Computed values

| formula | case | method | remark | removal energy at the easiest site found, with any ligands taken from the surface [eV] |
|---|---|---|---|---|
| O-covered Al(111) at a coverage of 10.9 O atoms/nm², starting from the clean surface | removal of one surface atom as Al(g), periodic surface cell, 0.83 nm² in area | rev-vdW-DF2//r²SCAN+rVV10 | not checked against measurements; an upper bound | 4.92 |
| initially bare GaAs(110), after adsorbing 6.7 HF per nm² | removal of one surface atom as GaF(g), 1.35 nm² cell | r²SCAN+rVV10 | not checked against measurements; an upper bound | 3.17 |